the reaction Ru(EtCp)(dmpd)* + O* → Ru(CH3C(CH2)CHC(CH2)CH2)(EtCp)* + OH* on Ru(10-15), dmpd: 2,4-dimethylpentadienyl | harmonic transition-state theory on RPBE//rev-vdW-DF2 (remark: an adsorbate's ring lies on the surface, and has nearly left its metal; the barrier may be far too high, as the path may not begin at the reactant's lowest pose) | log10 of the backward rate constant in site⁻¹ s⁻¹ at 300 °C and unit coverages -13.6
the reaction N2O* → N2* + O* on Rh(111) precovered with 2.5 Me-amd per nm², 1.57 nm² cell, Me-amd: N,N'-dimethylacetamidinate | harmonic transition-state theory on RPBE//rev-vdW-DF2 | log10 of the backward rate constant in site⁻¹ s⁻¹ at 300 °C and unit coverages -9.4 | base-10 logarithm of the reaction probability per incident gas molecule at 300 °C, if not blocked by the layer -6.0
surface reaction SiH$_{2}$I$_{2}$* → SiHI$_{2}$* + H* over CoSi(100) (Co/Si termination) at an iPr-dad coverage of 0.6 per nm², 1.56 nm² cell, iPr-dad: 1,4-diisopropyl-1,4-diazabutadiene | harmonic transition-state theory on RPBE//rev-vdW-DF2 (remark: an adsorbed state may be short-lived) | log10 of the backward rate constant in site⁻¹ s⁻¹ at 300 °C and unit coverages 10.1
H$_{2}$O$_{2}$* → 2 OH* step on Mo(110) bearing an adlayer of 2.9 (CH$_{3}$)$_{3}$CN/nm², 1.75 nm² surface supercell | harmonic transition-state theory on rev-vdW-DF2 (remark: this method missed its lab check on clean surfaces' barriers; no saddle, as the path falls straight to the products; may be too fast, as any rise to the separated fragments isn't counted; a reactant or product has no intact minimum) | log10 of the backward rate constant in site⁻¹ s⁻¹ at 300 °C and unit coverages -33.0
conversion of adsorbed CpIr(cod) plus adsorbed O into adsorbed CpIr(cyclo[CH$_{2}$CH$_{2}$CHCHCH$_{2}$CHCHCH]) plus adsorbed OH on iridium (100), cod: 1,5-cyclooctadiene | harmonic transition-state theory on rev-vdW-DF2 (remark: this method missed its lab check on barriers; an adsorbate's ring lies on the surface, and has nearly left its metal) | log10 of the backward rate constant in site⁻¹ s⁻¹ at 300 °C and unit coverages -27.5